First-principles data

According to DFT-LDA, GaAl2P3 [I-4m2] (remark: doubtful) has an average electron effective mass of 0.33 m_e.

Experiment gives GaP (F-43m) an electron mass of 0.25 m_e (n-type, cyclotron mass, B along [100], pulsed-field cyclotron resonance). At the DFT-LDA level, GaP [R-3m] (at 12 GPa) shows an average electron effective mass of 0.26 m_e.

At the revPBE level, TiSiO4 [Cmmm] shows an average electron effective mass of 0.86 m_e.

At the DFT (PBE) level, ZnAl2S4 [Fd-3m] (+1.6% uniaxial strain along [110]) shows an average electron effective mass of 0.34 m_e.

According to PBE+D3(BJ), ZrHf2S4Se2 [P3m1] has an average electron effective mass of 0.51 m_e.

At the DFT (PBEsol) level, Sr2HfTiO6 [P4/mcc] shows an average electron effective mass of 0.81 m_e.

At the DFT (PBEsol) level, Pb2TiSnO6 [Pmm2] (at 4 GPa) shows an average electron effective mass of 0.61 m_e.

At the GLLB-SC level, ScGe2SbSe5 [P3m1] (remark: doubtful) shows an average electron effective mass of 0.59 m_e.